Computed values

H2O bound to the (001) face of MgO strained by +1% | CCSD(T) embedded in MP2 and periodic PBE-D3 | binding energy E_bind: 0.599 eV